{"formula": "LaIn2I5", "sg": "Amm2", "xc": "r2SCAN+rVV10", "ΔHf [eV atom⁻¹]": -1.11}
{"formula": "Li2PtN2", "sg": "P-3m1", "xc": "r2SCAN+rVV10", "ΔHf [eV atom⁻¹]": -0.15}